First-principles data

Q: What does r2SCAN+rVV10 give for a 2-atom In cluster on Cu(100) (lowest flat-lying form)?
A: The minimum In-In interatomic distance in the cluster is 3.52 Å, the shortest distance to a surface Cu atom is 2.67 Å, the qB(cluster) is 0.56 e, the μ_spin(cluster), Hirshfeld is 0.0 μ_B and the adhesion energy of the cluster to the support, without cluster relaxation energy (positive = attractive) is 5.07 eV.

Task: estimate the r2SCAN+rVV10 result for a 4-atom In cluster on hydroxylated α-Al2O3(0001), with 15.3 bridging OH per nm² (lowest heaped or upright form).
Answer: minimum In-In interatomic distance in the cluster 2.69 Å, shortest distance to a surface O atom 2.35 Å, qB(cluster) 0.15 e, μ_spin(cluster), Hirshfeld 0.0 μ_B and adhesion energy of the cluster to the support, without cluster relaxation energy (positive = attractive) 1.72 eV

Task: estimate the r2SCAN+rVV10 result for a 5-atom In cluster on Ru(0001), with a full layer of H in fcc hollows (lowest heaped or upright form).
Answer: minimum In-In interatomic distance in the cluster 3.08 Å, shortest distance to a surface H atom 2.10 Å, qB(cluster) 1.69 e, μ_spin(cluster), Hirshfeld 0.0 μ_B and adhesion energy of the cluster to the support, without cluster relaxation energy (positive = attractive) 6.41 eV

Q: What does r2SCAN+rVV10 give for In_2 cluster adsorbed on a freestanding MoS2 monolayer with a top-side S vacancy concentration of 1/16 (lowest flat-lying form) (remark: the flat form isn't level)?
A: The minimum In-In interatomic distance in the cluster is 3.08 Å, the shortest distance to a surface S atom is 2.94 Å, the qB(cluster) is 0.89 e, the μ_spin(cluster), Hirshfeld is 0.2 μ_B and the adhesion energy of the cluster to the support, without cluster relaxation energy (positive = attractive) is 3.53 eV.

Q: What does r2SCAN+rVV10 give for In_5 on the α-cristobalite SiO2(101) surface, surface F concentration 4.9 nm⁻² (lowest heaped or upright form)?
A: The minimum In-In interatomic distance in the cluster is 2.81 Å, the shortest distance to a surface F atom is 3.02 Å, the qB(cluster) is 0.15 e, the μ_spin(cluster), Hirshfeld is 1.0 μ_B and the adhesion energy of the cluster to the support, without cluster relaxation energy (positive = attractive) is 0.53 eV.

Task: estimate the r2SCAN+rVV10 result for In_6 cluster on the clean ZrN(100) surface (lowest heaped or upright form) (remark: the program warned about an electronic state).
Answer: minimum In-In interatomic distance in the cluster 2.90 Å, shortest distance to a surface N atom 2.39 Å, qB(cluster) -0.95 e, μ_spin(cluster), Hirshfeld 0.0 μ_B and adhesion energy of the cluster to the support, without cluster relaxation energy (positive = attractive) 8.57 eV

Q: What does r2SCAN+rVV10 give for a 3-atom In nanocluster on the Si(100)-(2×1) surface whose dimer atoms are each terminated by one H (lowest heaped or upright form)?
A: The minimum In-In interatomic distance in the cluster is 2.92 Å, the shortest distance to a surface H atom is 2.38 Å, the qB(cluster) is 0.29 e, the μ_spin(cluster), Hirshfeld is 2.3 μ_B and the adhesion energy of the cluster to the support, without cluster relaxation energy (positive = attractive) is 0.77 eV.

Q: What does r2SCAN+rVV10 give for a 2-atom In cluster on monolayer h-BN (lowest flat-lying form)?
A: The minimum In-In interatomic distance in the cluster is 3.00 Å, the shortest distance to a surface N atom is 3.09 Å, the qB(cluster) is 0.07 e, the μ_spin(cluster), Hirshfeld is 1.8 μ_B and the adhesion energy of the cluster to the support, without cluster relaxation energy (positive = attractive) is 0.57 eV.

Task: estimate the r2SCAN+rVV10 result for 6-atom indium cluster on the (110) surface of tantalum (lowest flat-lying form).
Answer: minimum In-In interatomic distance in the cluster 2.96 Å, shortest distance to a surface Ta atom 2.91 Å, qB(cluster) -1.06 e, μ_spin(cluster), Hirshfeld 0.0 μ_B and adhesion energy of the cluster to the support, without cluster relaxation energy (positive = attractive) 12.02 eV